| formula | symmetry | case | method | V/N [Å3/atom] |
|---|---|---|---|---|
| LaCr2Si2C | P4/mmm, no. 123 | -0.5% strain applied along the [001] axis | HSE | 14.2 |
| zinc blende MgSe | - | (111) plane strained biaxially by +2.4% | r²SCAN | 27.1 |
| Bi3InS6 | R3m, no. 160 | - | HSE06+D3(BJ) | 23.9 |
| ZrTaAlC | P63mc | - | PET-MAD-S 1.6 (machine-learned potential) | 15.7 |
| AgGa3As2Te2 | P-4m2, no. 115 | - | r²SCAN | 26.5 |
| BeZnTe2 | I-42d, no. 122 | - | r²SCAN | 25.4 |
| Cs2K2Cd4AsP3 | Cm, no. 8 | - | GGA-PBEsol | 29.9 |
| Si2CGe | P3m1, no. 156 | (0001) plane strained biaxially by +1.6% | GFN1-xTB (tight binding) | 17.0 |
| SrAgAuGe2 | I-4m2, no. 119 | - | PET-OMat-S (machine-learned potential) | 22.1 |
| Zn2NiSi | P63/mmc, no. 194 | - | LDA | 12.6 |
| Hf2CrIn | Cmmm | - | r2SCAN+rVV10 | 18.8 |
| Hf2NSe | R3m, no. 160 | - | TM | 15.0 |
| Cd2Zn3O5 | R-3m, no. 166 | - | r²SCAN | 11.1 |
| LaSc2Ga3 | P4/mmm, no. 123 | (001) plane strained biaxially by -0.8% | r2SCAN+D3(BJ)-ATM | 20.6 |
| Ca2OTe | P4/nmm, no. 129 | - | PET-OMAD-S (machine-learned potential) | 22.2 |
| MgZn5O6 | P-3m1, no. 164 | -0.5% strain applied along the [0001] axis | r²SCAN | 9.6 |